Simulation summary

Formula	Space group	Theory	Volume [Å³/atom]
ScHfGe	P4/nmm	r2SCAN	20.5
V3RuPd4	Pmmm, No. 47	r2SCAN	14.2
Ba3HfTi2N6	P4/nmm	r2SCAN	16.6
AgMg23W7ReO48	P1, No. 1	r2SCANh	10.2